Compound  Symmetry  System  Theory  Remark  Result
BiP  P2/m  neutral P vacancy, 32-atom cell  HSE06  -  density of states within about 0.4 eV of the Fermi level 0.191 states/eV per atom
monoclinic ordered AlAs0.6Sb0.4  Cm  Sn(Sb) (site 1 of 2), 1 in 6  HSE06  doubtful: it includes the strain energy of another functional's geometry  substitution energy 1.59 eV
orthorhombic Hf4 S1 Se1 Zr2  Amm2  -  HSE06  -  transverse speed of sound in a polycrystal 2.458 km/s; elastic Debye temperature 302.6 K
TaNbNi2  Imma  -  r²SCAN  -  density of states within about 0.4 eV of the Fermi level 0.572 states/eV per atom; shear modulus (Hill average) 79.30 GPa; Young's modulus (Hill average) 212.0 GPa; energy of mixing from TaNi and NbNi in the P4/nmm structure 0.895 meV/atom; Poisson's ratio (Hill average) 0.337; longitudinal speed of sound in a polycrystal 5.329 km/s
RaSr2F6  I4/mmm  (100) surface, 6.3 Å film  PBEsol  -  electron affinity 0.99 eV
Hf2Nb2C3  P-1  neutral Nb interstitial, 35-atom cell  r²SCAN  -  density of states within about 0.4 eV of the Fermi level 0.335 states/eV per atom
monoclinic Ag1 Au1 S6 Ta2  C2/m  -  MACE-MPA-0 (machine-learned potential)  -  transverse speed of sound in a polycrystal 1.922 km/s; elastic Debye temperature 240.8 K
monoclinic C2 Hf1 N2 Zr3  C2/m  -  PBEsol  -  volume 12.2 Å³ per atom
monoclinic Cu1 O3 V1  Cm  -  PBEsol  -  lattice constant a 10.82 Å; lattice constant b 3.138 Å; lattice constant c 4.759 Å; density 3.611 g/cm³; mean distance to the nearest neighbour 1.734 Å; β of the conventional cell 112.4 °
monoclinic Al1 C1 Co2 Fe1  P2/m  -  PBEsol+DMFT  -  largest lasting moment of a d shell in the paramagnet 0.623 μB; largest instantaneous moment of a d shell 1.825 μB
trigonal Au1 Bi2 Ni1  P-3m1  neutral Vac(Bi), 36-atom cell  LDA  doubtful  density of states within about 0.4 eV of the Fermi level 0.519 states/eV per atom
trigonal Al4 Ga4 S1 Se7  P3m1  neutral Vac(Al) (site 2 of 4), 48-atom cell  HSE06+D3(BJ)  -  theoretical gap between filled and empty levels 0.000 eV
(110)-oriented tetragonal In1 Nb1 Ti2 surface  P4/mmm  9.4 Å film  PBEsol  -  surface energy 1.90 J/m²
orthorhombic Ga5 Rh6 Sc1  Cmmm  -  PET-OMat-S (machine-learned potential)  -  energy of formation -0.77 eV per atom
Ge2Te3  R-3m  (11-20) surface, 4.1 Å film  PBEsol  -  density of states within about 0.2 eV of the Fermi level 0.589 states/eV per atom
monoclinic Nb1 Se2 Te2 W1  Cm  -  rVV10  -  energy of formation -0.37 eV per atom